Computed values

a-HfO2 with a surface OH coverage of 6.7 per nm², reaction [C7H5O2]* + HfCl4 → Cl* + [C7H5O2]HfCl3* at a full inhibitor layer of benzoic acid (bound by PhCOOH + OH* → C7H5O2* + H2O; 5.0 per nm²), less one molecule per cell,, cell footprint 1.19 nm² by optB88-vdW//r2SCAN+rVV10 (remark: not checked against measurements; in the adsorbed product the ligand only bridges to the surface; one patch of a glass that a learned potential made; other bonds change too) -> energy of the adsorbed products relative to the separated reactants -0.41 eV